Computed values

Task: estimate the r2SCAN+rVV10 result for amorphous HfO$_2$-SiO$_2$-Al$_2$O$_3$-TiO$_2$ (24 mol% SiO$_2$, 5.2 mol% TiO$_2$ and 4.2 mol% Al$_2$O$_3$, balance HfO$_2$) (remark: a learned potential made the glass).
Answer: density (d) 6.997 g/cm3, Young modulus 118 GPa, avg. CN of cations 5.63, average nearest-neighbor bond length 2.000 Å and per-atom formation energy -3.46 eV atom⁻¹

Task: estimate the r2SCAN with HSE06's shift result for amorphous B$_{0.53}$Mg$_{0.47}$O$_x$N$_y$ (N/(N+O) = 0.29) (remark: a learned potential made the glass).
Answer: calculated optical gap E$_{opt}$ from Tauc extrapolation 5.17 eV and n(633 nm) 1.687